DFT results

According to PW91, Sn3N4 (space group I-43d, cubic) (remark: doubtful: the gap is so narrow that the bands may be inverted) has a hole effective mass (harmonic mean over directions) of 1.892 mₑ.